Formula; Symmetry; System; Method; Remark; Result
Hg1 Se1 Te4 Zn4; P1, no. 1; -; Stillinger-Weber (force field); -; "transverse speed of sound in a polycrystal 1.877 km/s; elastic Debye temperature 205.9 K"
Au1 Mg1 Sr2; P4/mmm, no. 123; (1 1 0) facet, 16.1 Å slab; r²SCAN+SOC; -; work function 2.58 eV
In2AlAs3; C2; (100) surface, 6.3 Å film; DFT (PBEsol); -; electron affinity 4.77 eV
boron monoselenide; -; gallium on the boron site in a sheet, 1-in-32 replacement; PBEsol+D3; -; electron affinity 2.99 eV
As1 Ga6 N2 P3; Cm, no. 8; -; DFT (PBEsol); -; calculated band gap 0.00 eV
Co4 Fe1 Ge1; C2/m, no. 12; (1 0 0) facet, 14.9 Å slab; HSE06 hybrid DFT; doubtful: it includes the strain energy of another functional's geometry; surface energy 1.80 J/m2
Co2 Ga3 Ni1; P4/mmm, no. 123; -; DFT (PBEsol); -; energy of formation -0.35 eV/atom
S1 Sb4 Se1 Te4; -; neutral vacant antimony site (site 4 of 4) in a sheet, vs. pure elements, 20 atoms/cell; revTPSS; doubtful: it includes the strain energy of another functional's geometry; defect formation energy 1.39 eV
Mg2SeTe; R-3m; neutral Mg interstitial, 52-atom cell; DFT (PBEsol); doubtful; "net spin moment of the cell 0.164 μB; largest spin moment on one atom 0.006 μB"
Ba1 S4 Ti1; C2/c, no. 15; (0 0 1) facet, 11.1 Å slab; HSE06 hybrid DFT; -; "mean distance to the nearest neighbour 2.308 Å; distance between the film's outermost nuclei 10.33 Å; shortest distance between two atoms 2.064 Å"
Au1 In1 La1 Zn2; I4̄m2, no. 119; -; AM05; -; density of states within about 0.2 eV of the Fermi level 0.695 states/eV per atom
Mo3 Ta4; R3m, no. 160; (112̄0) facet, 9.1 Å slab; DFT (PBEsol); -; work function 4.69 eV
As1 Bi2 La4 N2; C2/m, no. 12; indium on the bismuth site, 1-in-6 replacement; r2SCAN meta-GGA; -; "lattice constant a 16.50 Å; lattice constant b 4.270 Å; lattice constant c 9.165 Å; mean distance from the doped site to its nearest neighbour 2.898 Å; change in volume per atom -0.235 %"
Ga2 Mg6 Mn1; P6̄2m, no. 189; (101̄0) facet, 6.9 Å slab; r2SCAN meta-GGA; not the ground state; "density of states within about 0.2 eV of the Fermi level 0.505 states/eV per atom; spin polarisation near the Fermi level -20.58 %; largest spin moment on one atom 4.318 μB"
C1 Si5; P2/m, no. 10; gallium on the silicon site (site 3 of 5), 1-in-20 replacement; MACE-MPA-0 (machine-learned potential); -; substitution energy 0.17 eV
Al1 Sr2 Zn3; P6̄m2, no. 187; -; PET-MAD-S 1.6 (machine-learned potential); -; energy of formation -0.25 eV/atom
Au1 Mg4 P4 Pd9; Cm, no. 8; dopants far apart; r2SCAN meta-GGA; -; density of states within about 0.4 eV of the Fermi level 0.235 states/eV per atom
Cu2HgO4; I41/amd; neutral Hg-on-Cu antisite, 28-atom cell, from the pure elements; r2SCAN meta-GGA; -; defect formation energy 2.01 eV
Al3 Fe2 Ir1; P4/mmm, no. 123; (1 1 0) facet, 6.2 Å slab; DFT (PBEsol); -; "density of states within about 0.2 eV of the Fermi level 0.877 states/eV per atom; spin polarisation near the Fermi level -58.64 %; largest spin moment on one atom 1.872 μB"
C4 Ge1 Pb3 Si4 Sn4; C2, no. 5; -; DFT (PBEsol); doubtful: it relaxed to a cell whose proportions differ from the given one's by over 8%; "density of states within about 0.4 eV of the Fermi level 0.188 states/eV per atom; energy of mixing from GeSiCSn and PbSiCSn in the I212121 structure 25.02 meV/atom"
Cu1 S1 Sc1 Se1; C2/m, no. 12; (1 0 0) facet, 6.2 Å slab; HSE06 hybrid DFT; -; electron affinity 3.49 eV
In3 Rh2 Sc3; P6̄2m, no. 189; (101̄0) facet, 12.8 Å slab; rMS-RPBEl; doubtful; density of states within about 0.2 eV of the Fermi level 0.619 states/eV per atom
Ga3 La1; C2/m, no. 12; -; DFT (PBEsol); -; density of states within about 0.2 eV of the Fermi level 0.237 states/eV per atom
iridium monoboride; P4/nmm, no. 129; (1 0 0) facet, 8.5 Å slab; r2SCAN meta-GGA; doubtful; density of states within about 0.2 eV of the Fermi level 0.428 states/eV per atom